DFT results

the ruthenium palladium nickel silicide RuPd3Ni2Si3 (Amm2) was studied in HSE06, where its near-Fermi-level density of states (DOS, window half-width ≈ 0.2 eV) equals 0.329 states/eV per atom, its shear modulus (VRH average) equals 57.97 GPa, its Young's modulus (Voigt–Reuss–Hill average) equals 159.1 GPa, its Poisson's ratio (Hill) equals 0.372, its longitudinal wave velocity of the polycrystalline aggregate equals 5.651 km/s and its S-wave velocity of the polycrystalline material equals 2.549 km/s.